{"formula": "Ni5Al3", "sg": "Cmmm", "case": "off-stoichiometric with 0.2 at% extra Ni, axes chosen so that a < b", "xc": "r²SCAN + transition-state theory with r²SCAN vibrations", "remark": "this method missed its lab check on diffusion in compounds; a lower path may exist", "diffusion activation energy Q of Ni along [010] for net transport, not tracer diffusion, at 300 °C [eV]": 2.67, "base-10 logarithm of the net-transport diffusion coefficient of nickel along [010], as distinct from its tracer value, in cm²/s at 100 °C": -36.9, "base-10 logarithm of the net-transport diffusion coefficient of nickel along [010], as distinct from its tracer value, in cm²/s at 300 °C": -24.3, "base-10 logarithm of the net-transport diffusion coefficient of nickel along [010], as distinct from its tracer value, in cm²/s at 400 °C": -20.8, "frequency factor D0 of the nickel net-transport diffusivity (not the tracer value), b-axis direction [cm²/s]": 0.1, "activation volume for net-transport (non-tracer) diffusion of Ni along the b axis [atomic volumes]": 0.78}
{"formula": "the reaction Mo(NH2)I2* → Mo(HI)(NH)I* on Mo/N-terminated β-Mo2N(001)", "xc": "harmonic transition-state theory on optB88-vdW//rev-vdW-DF2", "remark": "the same calculation in rev-vdW-DF2 missed its lab check on barriers; the program warned about an electronic state; the barrier may be far too high, as the path may not begin at the reactant's lowest pose; only an estimate, as no saddle converged", "log10 of the forward rate constant in s⁻¹ at 200 °C": -13.6, "log10 of the forward rate constant in s⁻¹ at 300 °C": -8.7, "log10 of the forward rate constant in s⁻¹ at 400 °C": -5.3, "300 °C reverse rate constant, log10(k/s⁻¹)": 7.9}
{"formula": "bare Ru(0001)", "case": "Cl atom (bonded to 3 Ru of the surface; one of 3 alike) of reacted Si2Cl6 (split into ClSi (on Ru), 3 × Cl (on Ru) and Cl2Si (on Ru)), coverage 0.99 per nm²", "xc": "PBEsol ΔSCF on r²SCAN+rVV10 geometries", "remark": "not checked against measurements; other products may be lower", "Cl 2p3/2 XPS chemical shift referenced to Cl bonded to Si in the free Si2Cl6 molecule after addition of the adsorbate-free surface's work function [eV]": -2.23}
{"formula": "amorphous Si3N4 with 4.3 NH2 and 4.3 NH per nm²", "case": "reaction RuCpEt(CO)2 → RuC9H10O2* (in which the surface's Si-N bond parts; RuCpEt(CO)2 = dicarbonyl(cyclopentadienyl)(ethyl)ruthenium) at a full inhibitor layer of acetic acid (bound by AcOH + NH2* → C2H3O2* + NH3; 4.3 per nm²), less one molecule per cell,, 1.16 nm² cell, gas at 10 Pa", "xc": "transition-state theory on r²SCAN+rVV10", "remark": "not checked against measurements; its edge-sharing tetrahedra may be unusually reactive; one patch of a glass that a learned potential made; the product can fall back, so it assumes a further step that takes 1 s; the slab has a lower form; with estimated vibrations", "log10(r_net / s⁻¹) per site at 150 °C, competing reactions neglected": -10.9, "log10(r_net / s⁻¹) per site at 250 °C, competing reactions neglected": -9.4, "log10(r_net / s⁻¹) per site at 350 °C, competing reactions neglected": -9.4}
{"formula": "Cl on S's site beside Cl on S's site in the same plane in free-standing monolayer 2H-WS2", "xc": "r²SCAN+rVV10+SOC", "remark": "such values missed their lab check", "acceptor ionization energy (0/1-) [eV]": 1.77, "charge-state transition level (0/1-) under the CBM [eV]": -0.06, "Fermi-level position of the 0/-1 charge-state transition, with the vacuum level as zero [eV]": -3.95}
{"formula": "amorphous Si2N2O surface terminated with 1.7 NH2, 3.4 OH and 3.4 NH groups per nm²", "case": "reaction O-H* + HfCl4 → O-HfCl3* + HCl at a full inhibitor layer of (dimethylamino)trimethylsilane (bound by SiMe3(NMe2) + H* → SiC3H9* + C2H7N; 2.5 per nm²), 1.18 nm² surface unit cell, gas-phase pressure of 10 Pa", "xc": "transition-state theory on HSE06-D3(BJ)//r²SCAN+rVV10", "remark": "not checked against measurements; from a constrained structure, not a true saddle; its edge-sharing tetrahedra may be unusually reactive; one patch of a glass that a learned potential made; the slab has a lower form; with estimated vibrations", "log10 of the rate constant from the adsorbed state in s⁻¹ at 250 °C": -8.1}
{"formula": "Ta-terminated rock-salt TaN(111) / hcp Ru(0001) junction", "case": "written bottom/top, 3:4 surface unit cells matched, mismatch strain up to 0.2%, each crystal twisted by 30° from the previous one (close-packed rows)", "xc": "LAK + Landauer transport", "remark": "the same calculation in r2SCAN missed its lab check on sharp joins of pure metals; an idealized interface", "area-specific resistance [fΩ m²]": 0.928, "mean electron reflection coefficient for incidence from the bottom TaN layer [%]": 60.9, "R̄ (incident from top Ru) [%]": 60.8, "Landauer G/A [×10¹⁵ S/m²]": 0.6554}
{"formula": "the reaction Al(C2H5)2* + TaCl5* → Al(C2H5)2Cl* + TaCl4* on Al-terminated Al3Ta(110)", "xc": "harmonic transition-state theory on optB88-vdW//rev-vdW-DF2", "remark": "the same calculation in rev-vdW-DF2 missed its lab check on barriers; the program warned about an electronic state", "log10 kb (s⁻¹ per site, unit coverages) at 300 °C": -0.3}
{"formula": "gas-phase dissociation ZrCl2(OtBu)⁺ → ZrCl2⁺ + OtBu", "xc": "ωB97M-V//ωB97X-D3(BJ)", "remark": "not checked against measurements", "ΔE_diss(0 K) [eV]": 5.64}
{"formula": "ligand redistribution Co(CH2CHCH2)(CO)3(g) + Al(CH3)2Cl(g) → CoCl(CO)3(g) + Al(CH2CHCH2)(CH3)2(g)", "xc": "ωB97X-D3(BJ)", "S(TS) − ΣS(isolated starting reactants) at 298 K and 1 bar for step 1 of 2 on the singlet path [J/(mol K)]": -179.9, "ZPE correction to the TS enthalpy relative to the isolated reactants (singlet surface, step 1 of 2) [kJ/mol]": 0.5}
{"formula": "bare Mo(110)", "case": "reaction MoOCl4 → MoOCl3* + Cl* at a full inhibitor layer of butanal (bound by butanal → C4H7O* + ½ H2; 5.9 per nm²), less one molecule per cell,, 1.54 nm² cell", "xc": "optB88-vdW//r²SCAN+rVV10", "remark": "not checked against measurements; a product has no bond to the surface, and might desorb", "reaction energy with the products still adsorbed, referenced to the separated reactants [eV]": -1.77}
{"formula": "Si", "sg": "Fd-3m", "case": "cleavage through a sheet of C on Si sites in the (111) plane, 1.95 C per nm² or 1 per 4 primitive cells of the plane, neutral cell, cut between atomic planes 2.36 Å apart, with C on the relaxed surface after cleaving", "xc": "r2SCAN", "remark": "may depend on the slab's thickness; may be a surface state", "E_vac − E_HOMO for the surface with C [eV]": 4.94}
{"formula": "gas-phase dissociative electron attachment e⁻ + BH2(vinyl) → BH(vinyl)⁻ (rearranged) + H", "xc": "r²SCAN-D4//ωB97X-D3(BJ)", "remark": "not checked against measurements", "thermochemical reaction threshold ΔE(0 K) [eV]": 1.99}
{"formula": "bond cleavage in gaseous CCl3O⁻ yielding COCl2⁻ and a neutral Cl atom", "case": "parent molecule: trichloromethoxy radical", "xc": "ωB97M-V//ωB97X-D3(BJ)", "remark": "not checked against measurements", "ΔE_diss(0 K) [eV]": 2.94}
{"formula": "gaseous MoO2Cl2(OH2)", "case": "name: aquadichlorodioxomolybdenum", "xc": "binary-encounter-Bethe (BEB) theory on Hartree-Fock orbitals with an ωB97M-V threshold", "remark": "not checked against measurements; Hartree-Fock's electronic state may differ from DFT's", "maximum total electron-impact ionization cross section [Å²]": 13.8, "position of the maximum in the electron ionisation cross-section [eV]": 86}
{"formula": "a-In-Zn-O (cation ratio In:Zn = 1:3)", "case": "Zn atom (bonded to 4 O at 1.85 to 2.06 Å), pristine structure from quench run 4", "xc": "LAK on r²SCAN geometries", "remark": "such values missed their lab check; a learned potential made the glass", "nuclear quadrupole coupling constant C_Q of ⁶⁷Zn [MHz]": -31.8}
{"formula": "reaction Ni(CO)4* → Ni(CO)3* + CO* on Al/Ni-terminated NiAl(110) precovered with 5.3 CH3 per nm²", "case": "lateral cell area: 0.94 nm²", "xc": "harmonic transition-state theory on RPBE//rev-vdW-DF2", "remark": "the layer rearranges into a lower form than its reference; counts from the reactant's rearranged layer; the top may be too high, as its layer is in a higher form than the reactant's; may be too fast, as any rise to the separated fragments isn't counted; the reactant is unbound in this method, so this means little", "log10 of the forward rate constant in s⁻¹ at 200 °C": -3.4, "log10 of the forward rate constant in s⁻¹ at 300 °C": -1.0, "log10 of the forward rate constant in s⁻¹ at 400 °C": 0.6}
{"formula": "ligand redistribution SiH2Cl2(g) + Zn(C2H5)2(g) → SiH2ClCH2CH3(g) + Zn(C2H5)Cl(g)", "xc": "transition-state theory with Eckart tunneling on PW6B95-D3(BJ)//ωB97X-D3(BJ)", "remark": "not checked against measurements", "base-10 logarithm of the limiting high-pressure rate constant k∞ in cm³ molecule⁻¹ s⁻¹ at 100 °C": -25.3, "base-10 logarithm of the limiting high-pressure rate constant k∞ in cm³ molecule⁻¹ s⁻¹ at 200 °C": -23.2, "base-10 logarithm of the limiting high-pressure rate constant k∞ in cm³ molecule⁻¹ s⁻¹ at 300 °C": -21.8, "base-10 logarithm of the limiting high-pressure rate constant k∞ in cm³ molecule⁻¹ s⁻¹ at 400 °C": -20.8}
{"formula": "amorphous HfO2 between Ru(0001) electrodes", "case": "model's 15 Ru atoms bonded to nine Ru and one O in the electrode in a stack", "xc": "PBEsol on r²SCAN geometries", "remark": "atoms' shifts narrowly missed their lab check; one small model of the interface; the stack has a lower, rebuilt form", "average Ru 3d core-level shift in the initial-state approximation, relative to the mean binding energy inside the electrode [eV]": -0.13, "Ru 3d ΔBE (initial state, min) vs. the electrode-interior average [eV]": -0.33, "maximum initial-state Ru 3d binding energy minus the mean value inside the electrode [eV]": 0.02}
{"formula": "Cr adatom on a free-standing 1H-MoSe2 monolayer with a V_Se2 column vacancy (top and bottom Se of the same column missing)", "xc": "HSE06+rVV10 on r²SCAN+rVV10 geometries", "remark": "the same calculation in r2SCAN+rVV10 missed its lab check", "E_ads at the most favorable site, referenced to the isolated atom, positive for binding [eV]": 2.66, "transition-state energy for penetration relative to the free atom [eV]": 0.33, "ΔE at the most stable site, relative to an adatom on the defect-free sheet [eV]": -1.63, "energy difference between the penetration transition state and an adatom on the pristine sheet, positive if the transition state is higher [eV]": 1.36}
{"formula": "the gas-phase ion-pair formation e⁻ + HfCp2Me → HfCp2⁺ + CH3⁻ + e⁻", "xc": "r²SCAN-D4//ωB97X-D3(BJ)", "remark": "not checked against measurements", "thermochemical reaction threshold ΔE(0 K) [eV]": 8.52}
{"formula": "gaseous WF5(OSiMe3)", "case": "name: pentafluoro(trimethylsiloxo)tungsten", "xc": "binary-encounter-Bethe (BEB) theory on Hartree-Fock orbitals with an ωB97M-V threshold", "remark": "not checked against measurements; Hartree-Fock's electronic state may differ from DFT's", "electron-impact TICS at 12 eV [Å²]": 0.148, "electron-impact TICS at 15 eV [Å²]": 0.759, "electron-impact TICS at 20 eV [Å²]": 3.54, "electron-impact TICS at 30 eV [Å²]": 9.89, "electron-impact TICS at 50 eV [Å²]": 16.3, "electron-impact TICS at 70 eV [Å²]": 18.6}
{"formula": "adsorbate-free Rh(111)", "case": "C atom (bonded to 2 C and N, and to Rh of the surface) of intact adsorbed aniline, surface coverage 1.01 nm⁻²", "xc": "r²SCAN+rVV10", "minimum bond distance r_min(C–C) [angstrom]": 1.43, "maximum C–C bond length [angstrom]": 1.46, "bond distance R(C–N) [angstrom]": 1.44, "C–Rh bond length to the surface [angstrom]": 2.19, "height relative to the topmost heavy atom of the surface before adsorption [angstrom]": 2.1}
{"formula": "Si dangling bond back-bonded to three Si atoms near the HfSiO4/Si(001) interface", "case": "0.5 Å into the Si from interface 2, the lower (001) face of Si against HfSiO4, total charge +1, reaction: Si-H + H on an anion → bare Si + H2", "xc": "HISS + transition-state theory with a kT/h prefactor", "remark": "one path at one site in one model; the H2 is bound to the site; the reactants have a lower arrangement; the same calculation in HSE06 missed its lab check", "log10 kf (kf in s⁻¹, ZPE-corrected) at 125 °C": -1.9, "log10 kf (kf in s⁻¹, ZPE-corrected) at 400 °C": 4.4}
{"formula": "perovskite SrTiO3 with 3 Ba for Sr in 4 formula units", "case": "lowest arrangement found, (110) film clamped to the lattice of SrRuO3, space group Pmm2, pseudocubic axes a ≤ b", "xc": "PBEsol", "remark": "not checked against measurements; for one orientation of the dopants; omits the quantum motion that keeps real SrTiO3 non-polar; includes local shifts around the defects", "average polar displacement of Ti along a [angstrom]": 0.098, "average polar shift of Ti in the b direction [angstrom]": 0.098, "c component of the average Ti polar displacement [angstrom]": 0.000}
{"formula": "O vacancy in the near-interface region of crystalline monoclinic ZrO2(001) on amorphous SiO2", "case": "at a depth of 0.6 Å in amorphous SiO2 from interface 1, with 1 Si and 1 Zr nearest neighbors", "xc": "r2SCAN", "remark": "one site in one model; the same calculation in HSE06 missed its lab check", "+2/0 transition energy with respect to the valence-band top of monoclinic ZrO2 [eV]": 3.45}
{"formula": "isolated neutral Ca–Cr diatomic system", "case": "lowest state found, E(AB) − E(A) − E(B)", "xc": "scalar-relativistic PBE0", "remark": "not checked against measurements", "interatomic potential energy U(r) at r = 1.1 Å [eV]": 45.67, "interatomic potential energy U(r) at r = 1.2 Å [eV]": 29.76, "interatomic potential energy U(r) at r = 1.3 Å [eV]": 19.45, "interatomic potential energy U(r) at r = 1.4 Å [eV]": 12.84, "interatomic potential energy U(r) at r = 1.5 Å [eV]": 8.740, "interatomic potential energy U(r) at r = 1.6 Å [eV]": 6.183}
{"formula": "a-In-Zn-O (cation ratio In:Zn = 1:1)", "case": "O atom (bonded to 3 In and 1 Zn at 2.01 to 2.32 Å), pristine structure from quench run 1", "xc": "HSE06 on r²SCAN geometries", "remark": "such values missed their lab check; a learned potential made the glass", "C_Q (e²qQ/h) of ¹⁷O [MHz]": 2.95}
{"formula": "alpha-quartz GeO2", "sg": "P3_121", "case": "Mo dopant on a Ge site", "xc": "r2SCAN", "remark": "the spin is unsure", "unpaired-spin count for q = +2": 0.0, "unpaired-spin count for q = +1": 1, "unpaired-spin count for q = 0": 2, "local magnetic moment on the Mo atom in charge state +1, within its PAW sphere [μB]": 0.78, "local magnetic moment on the Mo atom in charge state 0, within its PAW sphere [μB]": 1.60}
{"formula": "gas-phase dissociative electron attachment e⁻ + WF5(NEt2) → WF5 + NEt2⁻", "xc": "B2GP-PLYP-D3(BJ)//ωB97X-D3(BJ)", "remark": "not checked against measurements", "thermochemical reaction threshold ΔE(0 K) [eV]": 2.73}
{"formula": "amorphous InGaZnO4", "case": "O atom (bonded to 1 Ga and 2 Zn; 2.68 Å from the defect) at an O vacancy holding one H (charge -1; as H on metal; the missing O was bonded to 1 Ga and 2 Zn; nearest metals Zn at 1.9 Å, Ga at 2.0 Å, Zn at 2.1 Å, Ga at 2.6 Å and Zn at 2.9 Å)", "xc": "HSE06 on r²SCAN geometries", "remark": "such values missed their lab check; a learned potential made the glass; metals trap two of the electrons, and in HSE06 such forms are almost never as stable as charge +1; includes a lasting rearrangement of the glass", "C_Q (e²qQ/h) of ¹⁷O [MHz]": 5.14}
{"formula": "reaction NiCp2(g) + SiH3CH3(g) → NiSi(s) + 11/5 CpH(g) + 7/5 H2(g)", "xc": "optB88-vdW//rev-vdW-DF2", "remark": "this method missed its lab check, putting depositions too far uphill", "reaction energy (electronic) [eV]": -1.00, "reaction Gibbs energy at 200 °C with all gaseous species at partial pressures of 1 bar [eV]": -1.93, "reaction Gibbs energy at 300 °C with all gaseous species at partial pressures of 1 bar [eV]": -2.11, "reaction Gibbs energy at 400 °C with all gaseous species at partial pressures of 1 bar [eV]": -2.29}